r2SCAN+rVV10 predicts that orthorhombic BaCu2Se2(100) on tetragonal Si3Ge(210) [diamond structure (310)] has a W_sep of 1.53 J/m2, a shortest nearest-neighbour distance across the interface of 2.26 Å and an interface dipole potential of 0.0241 eV.

r2SCAN+rVV10 gives P213 CoSi(100) on Pm-3m ScRh3(100) a W_sep of 4.31 J/m2, a shortest nearest-neighbour distance across the interface of 2.22 Å and an interfacial contact potential of -0.372 eV.

r2SCAN+rVV10 predicts that Ruddlesden-Popper Ba2ZrS4(001) on cubic ZnSe(100) has a W_sep of 0.636 J/m2, a shortest nearest-neighbour distance across the interface of 2.29 Å and an interface dipole potential of -1.76 eV.

r2SCAN+rVV10 predicts that hexagonal InN(11-20) on monoclinic Ga2O3(100) has a W_sep of 0.903 J/m2, a shortest nearest-neighbour distance across the interface of 2.05 Å and an interface dipole potential of -0.505 eV.

r2SCAN+rVV10 gives P-62m TaN(10-10) on Fm-3m Pt(111), fit 3 a W_sep of 4.40 J/m2, a shortest nearest-neighbour distance across the interface of 2.30 Å and an interfacial contact potential of -1.23 eV.

r2SCAN+rVV10 gives loellingite FeAs2(101) on rock-salt MgO(100) a W_sep of 0.648 J/m2, a shortest nearest-neighbour distance across the interface of 2.76 Å and an interface dipole potential of 1.32 eV.

r2SCAN+rVV10 predicts that rhombohedral Sb2Te3(0001) on cubic CdSe(111)A has a W_sep of 0.360 J/m2, a shortest nearest-neighbour distance across the interface of 3.17 Å and an interface dipole potential of -0.383 eV.

r2SCAN+rVV10 predicts that α-Pt2Si(101) on rhombohedral PtTe(0001), lattice match 2 has a W_sep of 1.27 J/m2, a shortest nearest-neighbour distance across the interface of 2.56 Å and an interfacial contact potential of 0.102 eV.